Relaxed structures from a DFT study of interstitial O near the interface of amorphous HfO2 on amorphous In3GaZn2O8

They can include metastable forms and reference structures, such as a clean host or a free molecule. Learned potentials proposed many of the starting structures, and made any amorphous part.

A periodic cell (Ga10Hf40In30O161Zn20, charge -2), relaxed in r2SCAN:
261
Lattice="11 0 0 0 11 0 0 0 26.6804" pbc="T T T"
O 7.903 0.97 0.076
In 1.76 9.104 0.293
O 4.25 5.644 0.396
O 4.99 0.039 0.552
Ga 0.911 4.103 0.693
In 9.68 1.868 0.937
O 10.51 5.455 0.892
Zn 5.133 1.911 1.034
O 3.651 8.379 0.963
O 0.172 7.862 1.176
O 7.024 5.387 1.465
O 7.266 9.656 1.536
Zn 6.904 7.497 1.598
In 9.645 9.384 1.834
In 1.958 0.939 1.877
O 0.644 2.613 1.88
O 0.78 10.211 1.888
O 1.928 5.079 1.975
In 4.933 9.601 2.101
Zn 7.258 0.502 2.166
In 3.662 6.549 2.193
O 8.729 7.464 2.32
O 3.607 2.207 2.356
In 8.895 5.266 2.375
Ga 0.667 6.457 2.363
O 9.257 0.399 2.46
O 6.436 2.354 2.497
Zn 5.933 4.192 2.469
O 9.166 3.192 2.765
O 5.377 7.636 2.923
O 3.152 10.507 3.042
Zn 3.005 3.817 3.249
O 2.033 7.382 3.239
O 4.583 5.028 3.499
O 5.829 10.849 3.607
O 10.555 5.8 3.689
In 1.562 9.305 3.732
Zn 4.258 0.987 3.844
Zn 7.746 2.436 3.969
In 0.006 3.467 3.988
O 10.347 9.175 3.963
O 0.676 1.368 4.302
O 7.857 5.577 4.283
In 9.97 0.191 4.509
In 9.175 7.428 4.527
In 5.77 6.571 4.74
O 1.892 3.945 4.797
O 8.037 0.714 4.967
O 7.248 8.075 5.087
In 6.647 9.969 5.336
O 3.507 1.412 5.52
O 7.039 3.085 5.69
O 9.789 3.65 5.673
O 3.808 6.912 5.702
O 1.862 9.3 5.798
Ga 8.085 4.637 5.882
In 1.536 1.22 6.234
In 2.607 5.255 6.234
O 6.274 5.462 6.415
O 4.74 9.723 6.353
O 10.67 0.06 6.534
O 9.895 7.881 6.477
Ga 3.356 8.473 6.557
Ga 4.248 0.427 6.901
Zn 5.474 3.573 6.884
Zn 0.263 9.167 6.921
In 7.636 1.442 6.965
O 7.472 10.375 7.226
O 5.569 1.567 7.437
O 3.795 4.204 7.53
O 8.775 5.293 7.5
O 1.008 5.529 7.487
In 10.562 3.985 7.684
O 2.723 0.326 7.903
O 0.846 2.278 7.944
Ga 9.13 7.057 7.888
O 9.073 2.321 8.116
Zn 6.388 6.04 8.204
O 2.879 8.081 8.308
In 10.321 0.57 8.568
O 7.537 7.562 8.749
O 6.321 4.056 8.839
O 0.488 9.732 8.838
Zn 1.456 6.728 8.972
In 7.02 9.678 9.099
O 10.385 7.018 9.261
Zn 5.415 1.307 9.436
Zn 2.13 1.945 9.36
In 2.624 9.809 9.502
In 4.306 4.451 9.57
O 4.959 10.376 9.602
O 7.279 1.182 9.738
O 9.052 10.021 9.742
In 8.013 3.341 9.772
O 10.045 4.231 9.816
O 5.276 6.417 9.833
O 3.981 2.432 9.904
O 2.641 5.639 10.235
Ga 10.501 8.782 10.241
O 10.433 1.197 10.525
O 2.299 0.449 10.739
O 1.308 7.988 10.705
Ga 9.796 5.902 10.769
In 7.007 7.058 11.011
In 3.749 7.199 11.076
O 1.646 2.958 11.196
O 8.001 5.251 11.174
O 6.633 9.085 11.169
In 8.541 0.549 11.268
O 9.162 7.651 11.332
In 10.601 3.027 11.613
O 3.522 9.149 11.589
Ga 5.135 10.12 11.569
O 8.49 2.681 11.786
Zn 0.761 0.375 11.863
In 3.548 1.917 11.942
O 4.046 4.071 12.096
In 2.019 4.788 12.112
O 10.8 9.682 12.073
O 5.417 0.886 12.237
O 10.861 5.243 12.179
O 5.372 6.763 12.534
In 1.336 8.333 12.779
Zn 8.046 4.211 12.914
In 9.131 8.781 13.106
O 8.066 10.677 13.054
O 10.796 1.492 13.159
O 2.563 6.576 13.194
Ga 4.972 5.105 13.266
O 2.587 0.981 13.563
O 5.198 9.84 13.657
O 6.388 4.101 13.798
O 10.704 7.499 13.884
O 1.203 3.904 13.952
O 7.714 7.665 14.046
Zn 5.862 8.036 13.985
Hf 6.343 0.417 14.226
Zn 3.375 10.358 14.329
O 9.204 4.572 14.415
Hf 10.971 5.581 14.392
Zn 9.763 0.696 14.691
Hf 1.163 2.011 14.707
O 2.239 8.762 14.655
O 4.301 5.289 14.999
O 5.191 1.932 15.087
Hf 3.117 6.98 15.349
O 8.055 0.45 15.4
O 0.464 10.916 15.364
Zn 8.283 6.71 15.569
O 10.416 2.405 15.678
O 4.884 7.964 15.661
Hf 5.805 3.897 15.781
O 1.476 5.886 15.84
O 2.44 2.385 16.228
O 5.82 10.746 16.152
O 9.99 5.945 16.26
O 3.093 10.73 16.265
O 7.474 2.812 16.378
Hf 9.253 3.862 16.449
O 6.938 5.454 16.373
Hf 1.361 9.713 16.662
Hf 4.325 1.206 16.85
O 7.631 7.944 17.029
O 2.481 7.821 17.242
Hf 5.789 8.93 17.196
Hf 7.783 0.932 17.33
O 4.627 3.41 17.334
O 10.791 8.284 17.354
O 0.132 4.106 17.601
O 9.474 10.69 17.646
Hf 0.659 6.421 17.69
Hf 2.014 3.318 17.928
O 8.612 4.65 18.224
O 5.935 1.279 18.298
O 9.225 2.083 18.254
Hf 7.073 6.03 18.343
Hf 9.044 8.809 18.322
O 5.295 7.378 18.419
O 1.294 10.66 18.442
O 4.464 9.901 18.493
O 7.217 10.027 18.482
O 3.351 1.864 18.659
O 2.197 5.187 18.725
O 0.885 2.115 19.108
Hf 10.485 0.55 19.226
O 5.969 4.821 19.308
Hf 3.62 8.119 19.424
Hf 5.207 3.026 19.47
Hf 10.031 3.679 19.458
O 10.661 5.861 19.498
O 8.335 7.201 19.484
O 1.496 7.707 19.697
O 10.049 9.476 19.952
Hf 5.905 10.703 19.997
Hf 2.506 0.613 20.052
O 6.806 2.457 20.498
O 4.516 1.009 20.684
O 9.824 1.913 20.712
Hf 1.498 5.786 20.674
O 2.722 9.669 20.741
O 8.719 4.499 20.776
O 3.599 6.616 20.786
O 5.102 9.033 20.835
O 0.651 0.159 20.976
O 0.488 3.959 21.003
O 4.261 3.687 21.141
Hf 9.264 6.377 21.171
Hf 0.705 9.037 21.227
O 7.337 10.683 21.331
O 2.314 1.868 21.673
O 0.06 7.05 21.814
Hf 0.354 2.101 22.043
Hf 7.44 3.49 22.021
O 8.012 7.672 22.079
O 6.345 5.157 22.421
Hf 4.287 5.509 22.447
O 2.111 5.542 22.543
Hf 4.175 2.055 22.601
Hf 4.006 9.058 22.588
O 10.179 9.537 22.721
Hf 8.19 9.59 22.663
O 2.051 8.476 22.837
O 8.805 5.422 23.13
O 5.135 7.402 23.118
O 4.276 10.956 23.077
O 6.201 2.28 23.239
O 8.82 2.657 23.342
O 4.104 3.828 23.608
O 0.598 0.655 23.709
O 0.443 3.199 23.771
Hf 7.143 6.659 23.77
Hf 1.564 6.869 24.041
O 7.33 8.693 24.286
O 8.559 10.996 24.286
O 3.431 6.022 24.445
O 3.184 1.7 24.5
Hf 9.758 4.175 24.49
Hf 10.421 10.317 24.69
Hf 7.412 1.788 24.817
O 3.921 9.132 24.819
O 0.016 5.827 24.859
O 6.132 0.172 24.99
O 0.242 8.475 25.008
O 5.809 5.722 25.076
Hf 1.214 1.888 25.233
Hf 4.134 0.053 25.263
O 8.419 6.381 25.547
O 8.177 3.532 25.633
Hf 4.076 4.214 25.557
Hf 4.362 7.328 25.803
O 2.22 7.353 25.928
O 5.506 2.924 26.123
Hf 7.243 9.83 26.106
O 10.832 0.623 26.191
O 10.7 3.175 26.18
O 2.287 3.51 26.233
Hf 10.135 7.13 26.18
Zn 7.062 4.933 26.303
O 9.227 9.172 26.356
O 2.358 0.19 26.456
O 6.11 8.16 26.553

A periodic cell (Ga10Hf40In30O161Zn20, charge -2), relaxed in r2SCAN:
261
Lattice="11 0 0 0 11 0 0 0 26.6804" pbc="T T T"
O 5.062 3.434 0.102
O 4.7 5.993 0.233
In 1.703 9.186 0.282
O 4.986 0.047 0.519
O 3.515 8.312 0.648
O 2.263 5.433 0.7
In 9.601 1.813 0.933
Ga 0.95 4.038 0.892
O 10.508 5.336 0.966
Zn 4.918 1.835 1.148
O 0.347 7.768 1.166
Zn 6.832 7.256 1.307
O 7.055 5.233 1.352
O 7.419 9.73 1.432
O 8.781 7.336 1.491
O 0.492 2.364 1.686
In 9.586 9.354 1.801
In 4.898 9.469 1.908
O 0.674 10.148 1.921
In 1.864 0.875 1.962
In 3.637 6.494 1.96
Zn 5.753 4.072 2.137
Zn 7.205 0.435 2.312
In 8.854 5.263 2.374
Ga 0.694 6.317 2.383
O 9.211 0.388 2.47
O 3.482 2.109 2.534
O 6.383 2.238 2.507
O 5.389 7.555 2.713
O 9.14 3.194 2.812
O 1.31 4.524 2.806
O 3.117 10.302 2.919
O 2.108 7.21 3.207
O 4.518 4.962 3.346
O 5.779 10.637 3.539
Zn 2.997 3.712 3.567
O 10.362 6.138 3.677
In 1.511 9.121 3.669
Zn 4.216 0.746 3.813
Zn 7.678 2.478 3.949
O 10.226 9.141 3.922
In 0.001 3.413 3.98
O 0.694 1.343 4.209
O 7.792 5.595 4.234
In 9.97 0.19 4.485
In 5.733 6.482 4.591
In 9.164 7.459 4.71
O 7.998 0.686 4.936
O 7.196 8.053 4.944
O 1.918 3.599 5.245
In 6.618 9.933 5.333
O 3.557 1.287 5.473
O 7.061 3.091 5.711
O 9.809 3.736 5.652
O 3.829 6.833 5.692
O 1.835 9.12 5.723
Ga 8.07 4.669 5.849
In 1.595 1.525 6.158
In 2.632 5.222 6.345
O 6.262 5.48 6.374
O 4.729 9.674 6.375
O 10.749 0.158 6.485
Ga 3.357 8.407 6.521
O 9.847 8.044 6.589
Ga 4.239 0.385 6.915
In 7.644 1.418 6.94
Zn 5.509 3.573 6.92
Zn 0.322 9.266 6.919
O 7.46 10.349 7.21
O 5.572 1.543 7.425
O 8.788 5.371 7.446
O 0.997 5.595 7.509
O 3.841 4.189 7.619
In 10.557 4.041 7.667
O 2.709 0.387 7.903
Ga 9.132 7.106 7.947
O 0.849 2.346 7.98
O 9.073 2.339 8.082
Zn 6.368 6.071 8.163
O 2.893 8.095 8.296
In 10.392 0.638 8.525
O 6.356 4.083 8.839
O 7.519 7.574 8.772
O 0.509 9.779 8.84
Zn 1.471 6.768 8.994
In 7.035 9.699 9.105
Zn 2.181 1.962 9.342
O 10.397 7.043 9.296
Zn 5.429 1.306 9.416
In 2.647 9.842 9.476
In 4.359 4.46 9.641
O 4.96 10.378 9.608
O 7.292 1.174 9.728
O 9.07 10.033 9.73
In 8.031 3.337 9.759
O 10.037 4.258 9.802
O 5.29 6.437 9.834
O 4.021 2.436 9.928
O 2.663 5.662 10.246
Ga 10.517 8.819 10.236
O 10.45 1.216 10.503
O 2.327 0.463 10.74
O 1.342 8.032 10.693
Ga 9.794 5.92 10.783
In 7.018 7.079 11.009
In 3.764 7.235 11.064
O 1.673 2.973 11.199
O 8.004 5.266 11.186
O 6.65 9.112 11.181
In 8.569 0.549 11.251
O 9.161 7.669 11.344
In 10.622 3.043 11.587
O 3.54 9.171 11.626
Ga 5.15 10.139 11.576
Zn 0.776 0.39 11.832
O 8.511 2.686 11.773
In 3.568 1.923 11.946
O 4.081 4.092 12.084
In 2.044 4.805 12.108
O 10.812 9.702 12.062
O 5.443 0.899 12.25
O 10.879 5.252 12.17
O 5.385 6.789 12.539
In 1.365 8.368 12.769
Zn 8.058 4.212 12.904
O 10.822 1.5 13.141
In 9.147 8.799 13.107
O 8.102 10.706 13.059
O 2.565 6.592 13.198
Ga 5 5.127 13.263
O 2.619 0.991 13.57
O 5.231 9.86 13.683
O 6.406 4.114 13.806
O 1.228 3.918 13.945
O 10.731 7.522 13.87
Zn 5.881 8.051 13.998
O 7.733 7.692 14.062
Hf 6.37 0.438 14.224
Zn 3.401 10.371 14.336
O 9.227 4.585 14.397
Hf 10.995 5.603 14.368
O 2.26 8.785 14.649
Zn 9.786 0.695 14.673
Hf 1.181 2.024 14.681
O 4.317 5.306 14.992
O 5.208 1.947 15.094
Hf 3.132 7.002 15.333
O 8.08 0.473 15.402
O 0.488 10.923 15.362
Zn 8.302 6.728 15.575
O 10.438 2.407 15.659
O 4.897 7.984 15.678
Hf 5.811 3.916 15.784
O 1.504 5.887 15.819
O 2.469 2.368 16.205
O 10.019 5.972 16.231
O 5.859 10.778 16.175
O 3.129 10.723 16.285
O 7.485 2.836 16.374
Hf 9.278 3.868 16.412
O 6.935 5.484 16.37
Hf 1.383 9.733 16.672
Hf 4.341 1.221 16.848
O 7.645 7.974 17.027
O 2.468 7.826 17.22
Hf 5.809 8.954 17.206
Hf 7.792 0.949 17.326
O 4.617 3.431 17.338
O 10.806 8.304 17.367
O 0.171 4.129 17.559
Hf 0.687 6.443 17.649
O 9.484 10.711 17.643
Hf 2.053 3.339 17.881
O 9.253 2.109 18.22
O 8.662 4.68 18.174
O 5.936 1.31 18.309
Hf 7.098 6.023 18.34
Hf 9.047 8.83 18.317
O 5.333 7.391 18.436
O 4.507 9.911 18.522
O 7.23 10.059 18.513
O 1.297 10.686 18.455
O 3.361 1.895 18.668
O 2.237 5.193 18.709
O 0.905 2.16 19.085
Hf 10.502 0.584 19.209
O 5.994 4.798 19.298
Hf 10.091 3.692 19.409
O 8.382 7.196 19.45
Hf 5.204 3.018 19.491
O 10.729 5.888 19.474
Hf 3.693 8.131 19.469
O 1.56 7.721 19.731
O 10.026 9.497 19.969
Hf 5.904 10.755 20.028
Hf 2.503 0.704 20.098
O 6.822 2.435 20.482
Hf 1.589 5.776 20.649
O 4.511 1.079 20.71
O 9.838 1.958 20.67
O 8.711 4.504 20.663
O 2.731 9.739 20.733
O 3.672 6.573 20.756
O 5.098 9.062 20.884
O 0.637 0.192 20.98
O 0.495 4.011 21.012
Hf 9.349 6.334 21.098
O 4.314 3.739 21.243
Hf 0.719 9.081 21.168
O 7.345 10.678 21.361
O 2.289 1.949 21.707
O 0.147 6.984 21.849
Hf 7.505 3.493 21.964
O 8.076 7.612 22.015
Hf 0.296 2.144 22.101
O 6.44 5.205 22.338
Hf 4.399 5.487 22.461
O 2.239 5.598 22.562
Hf 3.89 9.195 22.573
Hf 8.219 9.515 22.621
Hf 4.117 2.187 22.731
O 10.228 9.364 22.745
O 1.944 8.596 22.81
O 8.94 5.36 22.992
O 4.274 0.064 23.075
O 6.185 2.366 23.214
O 8.933 2.596 23.213
O 4.799 7.462 23.208
O 0.545 0.65 23.672
Hf 7.378 6.572 23.735
O 0.443 3.253 23.799
Hf 1.345 6.883 23.815
O 3.98 4.041 23.856
O 7.298 8.623 24.216
O 8.625 10.878 24.209
O 3.112 1.709 24.495
Hf 7.554 1.682 24.596
Hf 9.718 4.208 24.561
Hf 10.521 10.192 24.66
O 5.819 5.882 24.802
O 3.726 9.239 24.777
O 6.131 0.21 24.927
O 10.988 5.874 24.91
O 2.905 6.409 24.959
O 0.595 8.452 25.232
Hf 4.097 0.117 25.263
Hf 1.089 1.853 25.285
O 7.894 3.543 25.327
O 8.485 6.187 25.426
Hf 4.607 7.485 25.461
Hf 3.58 4.548 25.888
Hf 7.349 9.927 26.049
O 10.486 3.106 26.119
O 10.786 0.49 26.154
Zn 6.638 4.715 26.201
O 9.298 9.104 26.171
O 2.162 3.205 26.358
Hf 10.059 7.067 26.378
O 2.335 0.215 26.482
O 6.077 8.389 26.53
O 7.948 1.003 26.557

A periodic cell (Ga10Hf40In30O161Zn20, charge -1, net moment 1 μB), relaxed in r2SCAN:
261
Lattice="11 0 0 0 11 0 0 0 26.6804" pbc="T T T"
O 4.5 5.749 0.292
In 1.688 9.201 0.299
O 5.017 0.022 0.512
O 3.48 8.255 0.686
Ga 0.809 4.04 0.784
In 9.623 1.77 0.917
O 10.395 5.333 0.913
O 1.919 5.73 0.945
Zn 5.053 1.87 1.099
O 0.233 7.858 1.186
Zn 6.835 7.268 1.349
O 6.983 5.208 1.41
O 7.39 9.68 1.441
O 8.753 7.316 1.543
O 0.519 2.367 1.656
In 9.592 9.338 1.806
In 4.907 9.466 1.915
O 0.721 10.194 1.947
In 1.918 0.908 1.976
In 3.656 6.473 2.05
Zn 7.226 0.405 2.304
In 8.838 5.255 2.366
Ga 0.698 6.405 2.351
O 9.219 0.363 2.467
O 3.578 2.127 2.476
O 6.436 2.249 2.524
Zn 5.876 4.081 2.462
O 1.437 4.527 2.673
O 5.384 7.553 2.742
O 9.187 3.192 2.797
O 3.164 10.33 2.93
O 2.103 7.247 3.256
O 4.519 4.974 3.455
O 5.819 10.647 3.544
Zn 3.043 3.654 3.574
O 10.415 6.056 3.661
In 1.551 9.168 3.694
Zn 4.272 0.769 3.81
O 10.257 9.128 3.917
Zn 7.782 2.438 3.971
In 0.035 3.484 3.957
O 0.716 1.387 4.194
O 7.806 5.6 4.23
In 10.016 0.187 4.478
In 5.76 6.548 4.654
In 9.219 7.431 4.698
O 7.253 8.073 4.933
O 8.051 0.688 4.951
O 1.902 3.671 5.181
In 6.66 9.947 5.341
O 3.57 1.355 5.445
O 9.829 3.75 5.635
O 7.08 3.095 5.691
O 3.856 6.883 5.71
O 1.861 9.174 5.743
Ga 8.087 4.669 5.85
In 1.599 1.533 6.154
In 2.648 5.266 6.329
O 6.288 5.487 6.381
O 4.749 9.718 6.35
O 10.776 0.172 6.479
Ga 3.378 8.454 6.542
O 9.879 8.04 6.574
Ga 4.25 0.428 6.887
Zn 5.522 3.586 6.912
Zn 0.336 9.275 6.93
In 7.658 1.433 6.957
O 7.483 10.364 7.216
O 5.585 1.568 7.415
O 8.808 5.387 7.435
O 1.013 5.622 7.494
O 3.845 4.205 7.59
In 10.574 4.064 7.664
O 2.72 0.413 7.874
Ga 9.145 7.125 7.942
O 0.868 2.374 7.963
O 9.096 2.362 8.076
Zn 6.394 6.076 8.174
O 2.912 8.121 8.311
In 10.406 0.653 8.525
O 6.364 4.092 8.827
O 7.533 7.591 8.763
O 0.525 9.797 8.843
Zn 1.473 6.785 8.996
In 7.047 9.714 9.11
Zn 2.182 1.996 9.345
O 10.406 7.061 9.291
Zn 5.438 1.326 9.414
In 2.663 9.879 9.47
In 4.36 4.477 9.624
O 4.966 10.4 9.599
O 7.306 1.191 9.707
O 9.084 10.05 9.729
In 8.044 3.36 9.755
O 10.052 4.28 9.797
O 5.302 6.446 9.824
O 4.027 2.456 9.92
O 2.67 5.678 10.24
Ga 10.529 8.835 10.244
O 10.464 1.235 10.499
O 2.331 0.493 10.731
O 1.337 8.031 10.706
Ga 9.806 5.94 10.783
In 7.024 7.092 11.013
In 3.771 7.262 11.031
In 8.579 0.572 11.243
O 1.679 2.998 11.197
O 8.013 5.281 11.176
O 6.645 9.121 11.174
O 9.168 7.687 11.342
In 10.63 3.062 11.585
O 3.536 9.19 11.612
Ga 5.148 10.155 11.57
Zn 0.786 0.406 11.838
O 8.519 2.704 11.764
In 3.573 1.943 11.947
O 4.078 4.106 12.084
In 2.047 4.829 12.111
O 10.823 9.717 12.073
O 5.446 0.912 12.24
O 10.882 5.269 12.176
O 5.376 6.803 12.526
In 1.363 8.37 12.783
Zn 8.066 4.229 12.896
O 8.098 10.721 13.043
O 10.822 1.52 13.139
In 9.148 8.816 13.109
O 2.557 6.602 13.228
Ga 4.999 5.142 13.256
O 2.61 1.002 13.565
O 5.218 9.872 13.674
O 6.408 4.124 13.787
O 10.723 7.534 13.883
O 1.229 3.938 13.953
Zn 5.875 8.064 13.982
O 7.727 7.705 14.053
Hf 6.37 0.438 14.215
Zn 3.39 10.379 14.336
O 9.218 4.609 14.401
Hf 10.994 5.615 14.38
Zn 9.777 0.718 14.662
Hf 1.177 2.042 14.682
O 2.249 8.788 14.68
O 4.321 5.309 14.992
O 5.202 1.944 15.076
Hf 3.137 6.997 15.346
O 8.081 0.445 15.399
O 0.478 10.943 15.366
Zn 8.295 6.723 15.556
O 10.427 2.424 15.653
O 4.898 7.987 15.664
Hf 5.819 3.907 15.76
O 1.496 5.912 15.846
O 2.462 2.389 16.213
O 5.853 10.775 16.171
O 10.007 5.97 16.251
O 3.115 10.736 16.285
O 7.484 2.815 16.362
Hf 9.26 3.876 16.416
O 6.951 5.463 16.364
Hf 1.366 9.742 16.657
Hf 4.342 1.221 16.838
O 7.64 7.956 17.028
Hf 5.81 8.946 17.197
Hf 7.789 0.93 17.32
O 4.654 3.414 17.331
O 2.508 7.836 17.282
O 10.807 8.3 17.364
O 0.142 4.115 17.577
O 9.479 10.691 17.648
Hf 0.66 6.434 17.669
Hf 2.021 3.323 17.902
O 9.24 2.086 18.235
O 8.63 4.655 18.196
O 5.937 1.283 18.304
Hf 7.079 6.022 18.335
Hf 9.042 8.813 18.318
O 5.311 7.388 18.418
O 4.49 9.9 18.519
O 7.224 10.035 18.512
O 1.292 10.673 18.458
O 3.359 1.884 18.664
O 2.196 5.183 18.715
O 0.892 2.135 19.101
Hf 10.486 0.563 19.219
O 5.976 4.814 19.321
Hf 5.228 3.003 19.443
Hf 10.057 3.675 19.421
Hf 3.609 8.136 19.371
O 10.685 5.867 19.493
O 8.354 7.188 19.465
O 1.487 7.705 19.723
O 10.012 9.482 19.978
Hf 5.897 10.705 20.031
Hf 2.499 0.667 20.078
O 6.826 2.437 20.48
Hf 1.53 5.765 20.648
O 4.512 1.038 20.712
O 9.827 1.935 20.687
O 8.709 4.494 20.702
O 3.623 6.57 20.666
O 2.715 9.696 20.72
O 5.088 9.037 20.899
O 0.635 0.169 20.99
O 0.486 3.985 21.023
O 4.274 3.688 21.142
Hf 9.3 6.336 21.126
Hf 0.698 9.061 21.18
O 7.336 10.665 21.37
O 2.288 1.914 21.698
O 0.106 6.965 21.872
Hf 7.493 3.473 21.977
Hf 0.304 2.119 22.09
O 8.027 7.605 22.052
Hf 4.388 5.476 22.245
O 6.407 5.186 22.348
O 2.249 5.621 22.547
Hf 3.894 9.13 22.578
Hf 8.195 9.513 22.645
Hf 4.131 2.136 22.66
O 1.947 8.554 22.814
O 10.212 9.367 22.766
O 8.866 5.358 23.043
O 4.197 0.026 23.09
O 6.182 2.338 23.214
O 8.918 2.583 23.232
O 4.773 7.359 23.242
O 0.579 0.649 23.707
O 4.02 4.031 23.659
O 0.453 3.235 23.795
Hf 7.273 6.569 23.768
Hf 1.34 6.856 23.838
O 7.238 8.632 24.227
O 8.611 10.889 24.225
O 3.174 1.79 24.531
Hf 9.728 4.177 24.519
Hf 7.524 1.68 24.636
Hf 10.506 10.197 24.672
O 3.76 9.184 24.812
O 6.122 0.18 24.913
O 5.769 5.795 24.923
O 10.92 5.886 24.895
O 2.813 6.285 25.055
O 0.592 8.46 25.246
Hf 4.105 0.102 25.255
Hf 1.139 1.856 25.293
O 7.981 3.518 25.388
O 8.385 6.261 25.46
Hf 4.511 7.375 25.542
Hf 3.788 4.323 25.632
O 10.546 3.113 26.127
Hf 7.292 9.884 26.055
O 10.806 0.501 26.164
O 9.262 9.111 26.172
O 2.166 3.403 26.326
Zn 6.692 4.644 26.271
O 5.229 3.139 26.362
Hf 9.989 7.063 26.365
O 2.354 0.243 26.473
O 6.031 8.296 26.547
O 7.926 0.968 26.593
